a single Si adatom on Ir(110) | r²SCAN+rVV10 (remark: this method missed its lab check on barriers; the program warned about an electronic state; the slab's magnetism may be an artefact) | hopping diffusion barrier in the easiest direction: 0.313 eV | hopping diffusion barrier in the second easiest direction: 1.117 eV | barrier for exchange with a surface atom: 1.064 eV
α-cristobalite SiO2(101) with 4.9 single silanols per nm², band of the O-H stretch of OH bonded to Si (one mode per cell) at the reacting site after the step In-O-H* + HfCl4 → In-O-HfCl3* + HCl (earlier: InMe3 binds at O-H and loses Me as CH4, then H2O replaces the grafted group's Me with OH, releasing CH4 (twice)), 1.6 nm² cell | DFT (PBEsol) (remark: such values missed their lab check in r2SCAN+rVV10; another conformer than in r2SCAN+rVV10; the product may have lower forms) | harmonic wavenumber: 3674 cm-1
amorphous oxide with a metal composition of In:Ga:Zn = 2:1:3, In atom (bonded to 6 O; 3.45 Å from the defect) at interstitial H (charge -1; as H on metal; nearest metals Zn at 1.7 Å, Zn at 1.7 Å, Zn at 2.6 Å, Zn at 2.7 Å and Zn at 3.0 Å) | LAK on r²SCAN geometries (remark: such values missed their lab check, which had only other elements; a learned potential made the glass; usually not the lowest form at this charge; includes a lasting rearrangement of the glass) | quadrupole coupling C_Q of ¹¹⁵In: -233 MHz
bare Ag(111), ordered monolayer of the alcohol C12H26O (R-OH → RO* + ½ H2, R = dodecyl), 3.97 molecules per nm², 2 per cell | BEEF-vdW on rev-vdW-DF2 geometries (remark: not checked against measurements) | reaction energy per molecule (from the uncoated surface and the gas, negative if favourable): -0.35 eV | work function of the uncoated surface: 4.67 eV
O3≡Ge• dangling bond near the GeO2/Ge(110) interface, 2.0 Å into the amorphous GeO2 from interface 2, total charge 0, reaction: Ge• + H2 → Ge-H + H | RPBE (remark: one path at one site in one model; an end point may not be fully relaxed; not checked against measurements) | energy of the initial state relative to the neutral dangling bond alone and H2 in the gas: 0.20 eV | energy of the transition state relative to the neutral dangling bond alone and H2 in the gas: 1.72 eV | reaction energy from separated reactants to separated products: 1.55 eV
amorphous oxide with a metal composition of In:Ga:Zn = 1:4:1, O atom (neighbours Ga at 1.95 Å (which has 5 O), Ga at 1.99 Å (5 O), Ga at 2.01 Å (5 O), Ga at 2.08 Å (6 O)), defect-free, quenched sample 2, 1 eV broadening, energy scale calibrated to ZnO's measured peak | r²SCAN with a full core hole (remark: not checked against measurements; a learned potential made the glass) | peak cross-section of the O K-edge absorption (1st of 2 peaks): 1.70 Mb | peak cross-section of the O K-edge absorption (2nd of 2 peaks): 0.85 Mb
indium gallium oxide (amorphous, 2 In per 1 Ga), O atom (bonded to 2 In and 1 Ga at 1.84 to 2.15 Å), defect-free, quenched sample 6 | LAK on r²SCAN geometries (remark: such values missed their lab check; a learned potential made the glass) | quadrupole coupling C_Q of ¹⁷O: 4.67 MHz
fluorinated alpha-Al2O3(0001), 10.2 F/nm², reaction Al(NH2)* + 2 F* → Al vacancy + AlF2(NH2)(g) at a top Al atom (originally bonded to 3 F and 3 O), in a rebuilt form of the surface, 1.37 nm² cell | RPBE//r²SCAN+rVV10 (remark: not checked against measurements; the surface has many rebuilt forms, and lower ones may exist) | desorption energy of the etch product: 3.52 eV
H in place of one Mo atom 2.4 Å below the Si-terminated Mo3Si(110) surface, H sits at the side of the vacancy, whose formation is included | rev-vdW-DF2 (remark: this method missed its lab check on pure metals) | substitution energy (H taken from gaseous ½ H2, Mo returned to solid Mo): 1.94 eV | segregation energy (from the like site 4.1 Å deep, negative if this site is favored): -0.14 eV
4H-silicon carbide, B_{Si}-Be_{Si} complex, 4H polytype, charge 0, spin 1/2, on the hexagonal site of Si and the hexagonal site of Si, about C1 symmetry, nucleus: Si with 4 C at 1.86 to 1.90 Å, 1.86 Å from the atom with the most spin | DD-PBE0 on HSE06 geometries (remark: the cell is far too small for this state; the isotropic part lacks core polarization) | isotropic ²⁹Si hyperfine coupling a: 7.61 MHz | axial ²⁹Si hyperfine coupling b (A∥ = a + 2b): -0.12 MHz
zinc-blende ZnSe, Se_{i}, net spin 1 μB at charge +1 and 0 μB at charge 0 | HSE06 hybrid DFT | transition level above valence band (+1/0): 0.40 eV | transition level below conduction band (+1/0): 2.02 eV
platinum dialuminide (Fm-3m), fluorite-type structure, under a constant hydrostatic pressure of 8 GPa, in tension along [111], other stresses relaxed, stress and strain counted from the hydrostatic state | RPBE (remark: not checked against measurements; in r2SCAN an instability sets in before the peak) | ideal tensile strength (first peak of the true stress): 21.1 GPa | engineering tensile strain at the peak stress: 32.5 %
BTO (P4mm), cleavage fracture on (100) planes, tetragonal perovskite structure, cut between atomic planes 1.99 Å apart, with Ti and O outermost on one side and Ba and O on the other | r2SCAN meta-GGA (remark: in r2SCAN the structure is unstable, or nearly so, even before it's strained; on a k-mesh that may miss the band edges) | theoretical band gap (at a rigid opening of 1.4 Å): 1.56 eV | theoretical band gap (at a rigid opening of 1.9 Å): 1.52 eV | theoretical band gap (at a rigid opening of 2.6 Å): 1.58 eV | theoretical band gap (at a rigid opening of 3.6 Å): 1.72 eV
gas-phase reaction Mo(MeCp)(CO)(NO) + SiF(OH)(OSiH3)2 → MoH(OSiF(OSiH3)2)(MeCp)(CO)(NO), second reactant: a molecular model of a silanol beside a fluoride; surface modeled: silica | ωB97M-V//ωB97X-D3(BJ) | Eckart tunneling factor at the highest transition state (100 °C): 1 | Eckart tunneling factor at the highest transition state (200 °C): 1 | Eckart tunneling factor at the highest transition state (300 °C): 1 | Eckart tunneling factor at the highest transition state (400 °C): 1
the reaction Ni(CO)* → Ni* + CO* on Ni-terminated δ-Ni2Si(100) (axes b < a < c) precovered with 5.7 CO per nm², 1.05 nm² cell | r²SCAN+rVV10//rev-vdW-DF2 (remark: the same calculation in rev-vdW-DF2 missed its lab check on clean surfaces' barriers; the surface itself rearranges; no saddle, and the path may rise further) | energy of the proposed path's top above the adsorbed reactant: 0.98 eV
decomposition of adsorbed SiH2I2 to adsorbed SiH2I and adsorbed I on silicon-terminated NiSi2(111) with 15.6 preadsorbed silicon atoms per square nanometer, 1.15 nm² cell | harmonic transition-state theory on RPBE//rev-vdW-DF2 | log10 of the reaction probability per collision from the gas (300 °C): -12.0
wurtzite aluminum nitride, Y_{Al}-v_{N} complex, charge 0, spin 1/2, about Cs symmetry, nucleus: N with 4 Al at 1.87 to 1.89 Å, 4.18 Å from the atom with the most spin, mean of 2 alike | r²SCAN on HSE06 geometries | quadrupole coupling eQVzz/h of ¹⁴N: -0.07 MHz | net spin on the atom (in its Voronoi cell): 0.021 electrons
bare Pt(111) surface, C atom (in C12H9Co2O6; bonded to 3 H and C; one of 3 alike) of reacted dicobalt hexacarbonyl tert-butylacetylene (split into C12H9Co2O6 (on Pt) and H (on Pt)), coverage 0.94 per nm² | RPBE ΔSCF on r²SCAN+rVV10 geometries (remark: its lab check passed, but had no case like this; other products may be lower; a charge-transfer final state, so the main line may lie higher) | core-level C 1s binding energy (from the Fermi level, calibrated to one measured line): 283.75 eV
a-InGaZnO4 cooled at a rate of 3 × 10¹² K/s, Ga atom (bonded to 4 O; 3.27 Å from the defect) at interstitial H (charge -1; as H on metal; nearest metals Zn at 1.6 Å, Ga at 1.7 Å, Zn at 3.0 Å, Ga at 3.2 Å and In at 3.3 Å) | LAK on r²SCAN geometries (remark: such values missed their lab check; a learned potential made the glass; usually not the lowest form at this charge) | quadrupole coupling C_Q of ⁷¹Ga: 28.5 MHz
free-standing Hf0.5Zr0.5O2 slab (parent phase: polar orthorhombic Pca21, orientation: (001), cation layers: 6), polar axis c, Hf and Zr in alternate planes, 1×2 cell, with 2 × (OH⁻ added on the positive face and H⁺ added on the negative face), doped with 2 La for Hf and 1 O vacancy per 53 Å² cell, dopants in the middle layers | LDA on r²SCAN+rVV10 geometries (remark: not checked against measurements; includes a rearrangement of a face) | solution energy (taking up hexagonal La2O3 and giving off monoclinic HfO2): 0.014 eV per La
a free-standing (010) film of 6 cation layers cut from polar orthorhombic (Pca21) Hf0.5Zr0.5O2, polar axis c, Hf and Zr in alternate planes, with 2 × (O replaced by 2 F) on each face per 27 Å² cell | r²SCAN on r²SCAN+rVV10 geometries (remark: not checked against measurements; the bare film is only metastable; it may have no barrier to the lower form; only metastable) | energy change from the bare film (per O replaced by 2 F, taking up HF and giving off H2O, negative if favorable): -2.644 eV
Pt at the coincidence interface of Mo(110) with Ti-terminated TiN(111), one solute atom per 0.98 nm², matched at 14:13 surface cells, rotated by 0.8°, TiN strained by 0.2% and -2.7% | RPBE (remark: not checked against measurements; an idealized interface, with no sites tried inside the TiN) | segregation energy from a substitutional site in bulk Mo (negative if bound) (most stable site): -0.95 eV
indium gallium oxide (amorphous, 1 In per 1 Ga), O atom (neighbours Ga at 1.92 Å (which has 4 O), In at 2.15 Å (5 O), In at 2.25 Å (6 O), In at 2.34 Å (6 O); 3.96 Å from the defect) at an O vacancy (charge +2; the missing O was bonded to 1 In and 2 Ga; nearest metals Ga at 2.1 Å, In at 2.3 Å, Ga at 2.4 Å, Ga at 3.0 Å and In at 3.5 Å), 1 eV broadening, energy scale calibrated to ZnO's measured peak | r²SCAN with a full core hole (remark: not checked against measurements; a learned potential made the glass) | peak cross-section of the O K-edge absorption (1st of 2 peaks): 0.87 Mb | peak cross-section of the O K-edge absorption (2nd of 2 peaks): 1.05 Mb
cubic diamond (carbon), Au_{C}, charge +1, spin 1, about C3v symmetry, nucleus: C with 4 C at 1.51 to 1.56 Å and 1 Au at 2.52 Å, 2.52 Å from the atom with the most spin, mean of 3 alike | PBEsol on HSE06 geometries | isotropic ¹³C hyperfine coupling a: -4.84 MHz | axial ¹³C hyperfine coupling b (A∥ = a + 2b): 0.53 MHz | net spin on the atom (in its Voronoi cell): 0.002 electrons